1. cleavage of bromine from surface-bound SiBrN(CH3)2, with SiN(CH3)2 and Br both staying adsorbed, on C54-TiSi2(111) terminated by silicon: RPBE//rev-vdW-DF2 (remark: not checked against measurements) energy change of the surface reaction, each species adsorbed on its own 0.20 eV
2. barium titanium oxide (space group P4mm), tetragonal perovskite structure, in tension along [100], other stresses relaxed: r²SCAN (remark: in r2SCAN the structure is unstable, or nearly so, even before it's strained) transverse strain along [010] at 1% tensile strain -0.2 %, transverse strain along [010] at 2.5% tensile strain -0.6 %, transverse strain along [010] at 5% tensile strain -1.1 %, transverse strain along [010] at 7.5% tensile strain -1.6 %, transverse strain along [010] at 10% tensile strain -2.0 %, transverse strain along [010] at 12.5% tensile strain -2.5 %
3. pair of neutral Si and Ag atoms in vacuum, zero of energy at infinitely separated atoms, lowest electronic state obtained: scalar-relativistic Hartree-Fock (remark: not checked against measurements) two-body interaction energy at 1.8 Å separation 2.730 eV, two-body interaction energy at 2 Å separation 0.668 eV, two-body interaction energy at 2.2 Å separation -0.251 eV
4. chlorine substituting for oxygen in amorphous indium gallium zinc oxide (In:Ga:Zn = 3:2:1), O site, original bond lengths 2.01 Å (Zn), 2.04 Å (In), 2.10 Å (In): r²SCAN (remark: a learned potential made the glass; not checked against measurements; one site in one model; the ion has left its site, so it's more like an interstitial near a neutral vacancy; in a larger cell the conduction band may take its electrons) Ec − ε(+/−) -0.80 eV
5. indium zinc oxide (amorphous, 5 In per 1 Zn), In atom (bonded to 5 O; to 6 O without the defect; 2.85 Å from the defect) at an O vacancy holding one H (charge +1; as H on metal; the missing O was bonded to 4 In and 1 Zn; nearest metals Zn at 1.9 Å, In at 2.4 Å, In at 2.6 Å, In at 2.8 Å and In at 2.8 Å): r²SCAN (remark: not checked against measurements; a learned potential made the glass; without the cell's charged background, about 0.2 eV higher per unit of positive charge; with the core hole its sign may differ) initial-state In 1s core-level shift (CLS) from the mean In binding energy in the defect-free film 0.65 eV, In 1s BE shift (initial state only, same atom, defective minus pristine) 0.55 eV
6. B2 MgAg (space group Pm-3m): LAK (remark: not checked against measurements) Fermi surface area (both spin channels included) 33.2 Å⁻², mean Fermi velocity vF 14.2 ×10⁵ m/s, DOS at EF 0.269 states/(eV atom)
7. the reaction Hhfac* → hfac* + H* on Rh(111), Hhfac: hexafluoroacetylacetone (enol), hfac: hexafluoroacetylacetonate: rev-vdW-DF2 length of the breaking O-H bond in the transition state 1.46 angstrom, magnitude of the TS imaginary frequency with the slab atoms held fixed 933 1/cm, net Bader charge on the adsorbate in the activated complex -0.89 e, zero-point energy correction to the forward activation energy -0.20 eV
8. elementary step H2* → 2H* on Mo(110) with a H precoverage of 10.7 × 10¹⁴ atoms/cm², cell cross-section 1.12 nm^2: rev-vdW-DF2 (remark: this method missed its lab check on clean surfaces' barriers; it may split as it lands; the top lies below the separated reactants or products) transition-state energy relative to the adsorbed reactant -0.02 eV
9. p(2×2)-O/Ir(111) (0.25 ML, fcc hollow), N atom (bonded to 2 C, and to Ir of the surface) of intact adsorbed pyridine, adsorbed at a surface density of 0.98 × 10¹⁴ per cm²: PBEsol ΔSCF on r2SCAN+rVV10 geometries (remark: not checked against measurements; at best metastable, as a reacted form is lower) core-level N 1s binding-energy shift (relative to N bonded to 2 C in gaseous pyridine, after adding the adsorbate-free surface's work function) 0.56 eV
10. gas-phase reaction Ta(NtBu)(NEt2)3 + NH3 → Ta(NtBu)(NH2)(NEt2)2 + HNEt2: ωB97M-V//PBE0-D3(BJ) (remark: not checked against measurements; the barrier from the reactants' complex may be much higher) one-step barrier height in enthalpy at 298 K with respect to the free reactants 32.3 kJ/mol, activation Gibbs energy ΔG‡ at 298 K and 1 bar for a single step, with separated reactants as the zero of energy 86 kJ/mol, activation Gibbs energy ΔG‡ at 500 K and 1 bar for a single step, with separated reactants as the zero of energy 120 kJ/mol, activation Gibbs energy ΔG‡ at 700 K and 1 bar for a single step, with separated reactants as the zero of energy 153 kJ/mol
11. ML WS2 atop polar ML CuInP2Se6, 2×2 on 1×1 supercell, polar layer strained to match, polarization pointing away from WS2, which sits on the Cu-free side: rev-vdW-DF2 (remark: not checked against measurements) valence band maximum of WS2 relative to that of the polar layer -0.126 eV, top of the WS2 valence band referred to the vacuum level under the polar layer -5.562 eV, conduction band offset ΔEc (WS2 minus polar layer) 0.743 eV, conduction band minimum of WS2 relative to the vacuum level below the polar layer -3.675 eV
12. H_i near the a-HfO2/a-SiO2 interface, 4.0 Å from interface 2 in a-HfO2, bonded to 1 O for q = +1 and to 3 Hf for q = -1, EF at the VBM of a-HfO2, relative to H2 molecules: r²SCAN (remark: one site in one model; its depth differs with its charge; not checked against measurements) formation energy (q = -1) 3.90 eV